Calculated properties

Q: What does HSE06-D3(BJ)//r2SCAN+rVV10 give for the reaction C2H5* + H* → C2H6(g) (recombinative desorption) at two bonded surface atoms (In-C2H5 and N-H) on InN (112̄0) surface, otherwise clean (1.40 nm² surface cell) (remark: r2SCAN+rVV10 missed its lab check on barriers)?
A: The activation barrier is 1.89 eV and the reverse barrier (from an intermediate) is 1.65 eV.

Q: What does r2SCAN with half a core hole give for an O atom (neighbours In at 2.19 Å (which has 5 O), In at 2.25 Å (5 O), In at 2.29 Å (5 O), In at 2.32 Å (6 O); 1.68 Å from the defect) at an O vacancy (charge +2; the missing O was bonded to 4 In; nearest metals In at 2.0 Å, In at 2.3 Å, In at 2.5 Å, In at 2.6 Å and In at 3.1 Å) in amorphous In-Ga-Zn oxide (In:Ga:Zn = 4:1:1) (1 eV broadening, energy scale calibrated to ZnO's measured peak) (remark: not checked against measurements; a learned potential made the glass; includes a lasting rearrangement of the glass)?
A: The peak cross-section of the O K-edge absorption (1st of 3 peaks) is 1.34 Mb, the peak cross-section of the O K-edge absorption (2nd of 3 peaks) is 0.88 Mb and the peak cross-section of the O K-edge absorption (3rd of 3 peaks) is 0.49 Mb.

Q: What does LAK on r2SCAN geometries give for an O atom (bonded to 3 In at 2.12 to 2.23 Å) in am-In₂O₃ (melt-quench model no. 7, without defects) (remark: such values missed their lab check; a learned potential made the glass)?
A: The quadrupole coupling C_Q of ¹⁷O is 2.56 MHz.

Q: What does G0W0@ωB97X-D3(BJ)//ωB97X-D3(BJ) give for gaseous PhCF3 (name: trifluoromethylbenzene)?
A: The binding energy of occupied level 1 (counted from the highest, with levels of like energy grouped) is 9.9 eV, the binding energy of occupied level 2 (counted from the highest, with levels of like energy grouped) is 12.8 eV, the binding energy of occupied level 3 (counted from the highest, with levels of like energy grouped) is 12.9 eV, the binding energy of occupied level 4 (counted from the highest, with levels of like energy grouped) is 13.2 eV, the binding energy of occupied level 5 (counted from the highest, with levels of like energy grouped) is 14.4 eV and the binding energy of occupied level 6 (counted from the highest, with levels of like energy grouped) is 15.0 eV.